Simulation summary

With r2SCAN+D4, we obtain for a neutral Si vacancy (site 1 of 2) in hexagonal Cu<sub>2</sub>Si [P-62m, hexagonal] (27-atom supercell) a D(E) averaged from about 0.4 eV below to about 0.4 eV above E<sub>F</sub> of 0.245 states/eV per atom.
With r2SCAN+rVV10, we obtain for a Mn-on-Fe substitution in tetragonal YFeIrSi<sub>2</sub> [I-4m2, tetragonal] (1 of 5 replaced) a D(E) averaged from about 0.4 eV below to about 0.4 eV above E<sub>F</sub> of 0.432 states/eV per atom, a spin polarisation of the electronic states near the Fermi level of -0.09 %, a net spin magnetic moment per cell of 2.454 μ_B and a maximum atom-resolved spin moment of 3.078 μ_B.
Calculations on a neutral Ag-on-Cu antisite (site 1 of 6) in monoclinic Ag<sub>5</sub>Cu<sub>6</sub>Al [Cm, monoclinic] (36-atom supercell) with SG4 (remark: doubtful) yield a D(E) averaged from about 0.4 eV below to about 0.4 eV above E<sub>F</sub> of 0.279 states/eV per atom.
Calculations on the (11-20) facet of rhombohedral AgInSn [R3m, rhombohedral] (film thickness 6.7 Å) with HSE06 yield a computed bandgap of 0.00 eV.
Calculations on a Re-on-Mo substitution (site 2 of 2) in α-NiMoO<sub>4</sub> (1 of 4 replaced) with PBEsol+DMFT yield a maximum dynamically screened moment of a d shell in the paramagnetic state of 1.838 μ_B and a highest instantaneous on-site magnetic moment of the d electrons of 1.892 μ_B.
With r2SCAN, we obtain for a Pt-on-Ag substitution in trigonal Sr<sub>6</sub>AgCu [P-31c, trigonal] (1 of 4 replaced) a substitution energy of -1.87 eV.
With r2SCAN, we obtain for a Bi-on-Al substitution (site 1 of 2) in D022 VAl<sub>3</sub> [I4/mmm, tetragonal] (1 of 27 replaced) (remark: doubtful: the average over energy may be far from the value at the Fermi level itself, and can even change the other way) a D(E) averaged from about 0.4 eV below to about 0.4 eV above E<sub>F</sub> of 0.349 states/eV per atom.
With rev-vdW-DF2, we obtain for monoclinic ReMoVSe<sub>5</sub>Te [Cm, monoclinic] a V/N of 21.2 A^3/atom.